| Formula | Space group | System | Method | Remark | Energy change of the overall reaction per etched atom [eV] |
|---|---|---|---|---|---|
| (111) surface of CaF₂ | - | reaction Ca* + 2 F* + H(Me2amd)(g) → Ca vacancy + CaF(Me2amd)(g) + HF(g) (Me2amd = N,N'-dimethylacetamidinate) at a top Ca atom (originally bonded to 7 F), 1.52 nm² supercell | r2SCAN+rVV10 | this method missed its lab check on which materials etch | 6.81 |
| bulk solid phase of ZrF₄ | C2/c | etch reaction ZrF4(s) + 2 PEt3(g) → ZrF4(PEt3)2(g) | r2SCAN+rVV10 | - | 0.73 |
| α-AlF₃(011̄2) at its sixfold-coordinated site | - | reaction Al* + 3 F* + 2 THF(g) → Al vacancy + AlF3(THF)2(g) at a top Al atom (originally bonded to 6 F), 1.92 nm² supercell | r2SCAN+rVV10 | not checked against measurements | 3.13 |
| amorphous form of GaF₃ | - | reaction Ga* + 3 F* + 2 NH3(g) → Ga vacancy + GaF3(NH3)2(g) at a top Ga atom (originally bonded to 5 F), 1.39 nm² supercell | HSE06-D3(BJ)//r2SCAN+rVV10 | not checked against measurements; one site of one small amorphous model | 0.21 |
| bulk solid phase of SrF₂ | Fm-3m | etch reaction SrF2(s) + 2 PMe3(g) → SrF2(PMe3)2(g) | rev-vdW-DF2//r2SCAN+rVV10 | only r2SCAN+rVV10 has a lab check's verdict | 2.84 |
| fluorinated Y₂O₃(111) surface of the bixbyite phase at a F coverage of 3.1 nm⁻² | - | reaction Y* + 3 F* + 3 HNMe2(g) → Y vacancy + Y(NMe2)3(g) + 3 HF(g) at a top Y atom (originally bonded to 3 O and 3 F), 1.94 nm² supercell | ωB97M-V//r2SCAN+rVV10 | r2SCAN+rVV10 missed its lab check on which materials etch | 13.44 |
| surface-fluorinated monoclinic ZrO₂(1̄11) (F coverage: 18.0 atoms/nm²) | - | reaction Zr* + 4 F* + 4 Hacac(g) → Zr vacancy + Zr(acac)4(g) + 4 HF(g) at a top Zr atom (originally bonded to 6 F; already out on the surface, 6.4 Å from its lattice site), surface: rebuilt, cell area: 1.33 nm² | HSE06-D3(BJ)//r2SCAN+rVV10 | r2SCAN+rVV10 missed its lab check on which materials etch; the surface has many rebuilt forms, and lower ones may exist; the surface is metastable, as it has a lower form | 2.63 |
| (110) surface of MgF₂ | - | reaction Mg* + 2 F* + 2 NMe3(g) → Mg vacancy + MgF2(NMe3)2(g) at a top Mg atom (originally bonded to 5 F), 1.58 nm² supercell | ωB97M-V//r2SCAN+rVV10 | not checked against measurements | 3.46 |
| (110) surface of ZnF₂ with one extra ZnF₂ unit | - | reaction Zn* + 2 F* + 2 SiBr4(g) → ZnBr2(g) + 2 SiFBr3(g) at the added Zn atom (originally bonded to 5 F), 1.65 nm² supercell | HSE06-D3(BJ)//r2SCAN+rVV10 | r2SCAN+rVV10 missed its lab check on which materials etch | -0.48 |
| HfF4(-111) | - | reaction Hf* + 4 F* + Hhfac(g) → Hf vacancy + HfF3(hfac)(g) + HF(g) at a top Hf atom (originally bonded to 6 F), 1.78 nm² cell | HSE06-D3(BJ)//r2SCAN+rVV10 | r2SCAN+rVV10 missed its lab check on which materials etch | 2.68 |
| Fe(110) with a single adatom | - | reaction Fe* + CH3COOH(g) → Fe(CH3COO)(g) + 0.5 H2(g) at the added Fe atom (originally bonded to 4 Fe), 1.44 nm² supercell | r2SCAN+rVV10 | not checked against measurements | 2.75 |
| fluorinated α-Al₂O₃(0001) with 10.2 F/nm² | - | reaction Al* + 3 F* + H2O(g) → Al vacancy + AlF2(OH)(g) + HF(g) at a top Al atom (originally bonded to 3 F and 3 O), surface: rebuilt, cell area: 1.37 nm² | HSE06-D3(BJ)//r2SCAN+rVV10 | r2SCAN+rVV10 missed its lab check on which materials etch; the surface has many rebuilt forms, and lower ones may exist | 4.99 |